{"formula": "Sc3Si2", "sg": "P4/mbm", "xc": "r2SCAN meta-GGA", "remark": "the magnetic order is undecided", "magnetization M [μB/atom]": 0.12}
{"formula": "Ho3RuPt2", "sg": "P4/mmm", "xc": "r2SCAN meta-GGA", "remark": "4f moments left out", "magnetization M [μB/atom]": 0.00}
{"formula": "LaRu2Al3", "sg": "P6/mmm", "xc": "r2SCAN meta-GGA", "remark": "the magnetic order is undecided", "magnetization M [μB/atom]": 0.11}
{"formula": "IrTlGe", "sg": "P4/nmm", "xc": "r2SCAN+rVV10", "magnetization M [μB/atom]": 0.00}
{"formula": "Sb3TeI7", "sg": "P3m1", "xc": "r2SCAN+D4", "magnetization M [μB/atom]": 0.00}
{"formula": "RbNi3Sn5", "sg": "P6/mmm", "xc": "DFT (PBE)", "magnetization M [μB/atom]": 0.00}
{"formula": "TaWSi4", "sg": "P6422", "xc": "r2SCAN meta-GGA", "magnetization M [μB/atom]": 0.00}
{"formula": "Ni2Si", "sg": "Pnma", "xc": "r2SCAN meta-GGA", "magnetization M [μB/atom]": 0.00}